DFT results

We ran PET-MAD-S 1.6 (machine-learned potential) on a neutral tellurium antisite on the zinc site in ZnTe in P-3m1 (36-atom cell, Zn-rich) (remark: doubtful: it includes the strain energy of another functional's geometry) and found that its formation energy is 3.99 eV. When a neutral hydrogen vacancy (site 3 of 3) in MnC6N6H8O2 in C2/m (46-atom cell) is calculated with r2SCAN, the net spin moment of the cell is 11 μB and the largest spin moment on one atom is 4.385 μB. We ran r2SCAN on SrAg2SeTe in P3m1 and found that its formation energy is -0.94 eV/atom. We ran r2SCAN on the (110) facet of RhNi4Cu4 in I4/mmm (10.7 Å film) and found that its surface energy is 1.98 J/m2. When the (110) facet of VSnS4 in Imma (7.4 Å film) is calculated with HSE06, the density of states within about 0.2 eV of the Fermi level is 0.143 states/eV per atom and the largest spin moment on one atom is 1.702 μB. We ran PBEsol on a neutral tin vacancy (site 3 of 3) in La4PdSn3 in Pmm2 (32-atom cell) and found that its density of states within about 0.4 eV of the Fermi level is 0.980 states/eV per atom. We ran r2SCAN+D3(BJ) on a neutral indium vacancy (site 1 of 2) in Y12In3Al in P4/mmm (32-atom cell, from the pure elements) and found that its formation energy is 4.32 eV. We ran PBEsol+DMFT on the (100) surface of CoPd5 in Cmmm (3.8 Å film) and found that its largest lasting moment of a d shell in the paramagnet is 1.955 μB and its largest instantaneous moment of a d shell is 2.062 μB.